First-principles data

Compound, Space group, Case, Method, Remark, Excess potential energy ΔE_pot over the pristine lattice at the trajectory's highest-energy snapshot [eV]
gallium antimonide, "F-43m, no. 216", "recoiling Ga atom, one 6.91 eV recoil event along [0.34 0.92 -1] in a 144-atom cell at 0 K, 4-fold coordinated by Sb, launched 49° from the vector to a bonded neighbour, initial line of flight passing 1.1 Å from the Ga atom 4.2 Å ahead", HSE06 on r2SCAN geometries, not checked against measurements, 6.74
tungsten diselenide, -, "recoiling W atom, 2H, PKA with 6 Se neighbours, 150 atoms, T = 0 K, r2SCAN+rVV10 lattice, direction [0.69 0.31 -1 -0.51], 31° from the closest bond vector, passing 1.3 Å from the Se atom 2.2 Å ahead, one run with E_PKA = 27.1 eV", RPBE on r2SCAN geometries, not checked against measurements, 18.94